low-density a-InGaZnO₄ (ρ = 5.24 g/cm³), In atom (neighbours O at 2.05, 2.05, 2.10 and 2.10 Å; nearest metal Zn at 3.24 Å; 3.48 Å from the defect) at interstitial H (charge 0; as H on metal; nearest metals In at 2.3 Å, Ga at 3.1 Å, In at 3.1 Å, Zn at 3.2 Å and In at 3.2 Å); r2SCAN meta-GGA (remark: a learned potential made the glass; this method's Ga and In couplings were 30 to 70% too small in two measured radicals; the isotropic part lacks core polarization; this form is never the stable one in HSE06); isotropic part of the ¹¹⁵In hyperfine tensor -24.0 MHz; ¹¹⁵In A-tensor principal value (smallest by absolute value) -23.4 MHz; intermediate-magnitude principal value of the ¹¹⁵In hyperfine tensor -23.9 MHz; strongest principal hyperfine coupling to the indium-115 nucleus -24.6 MHz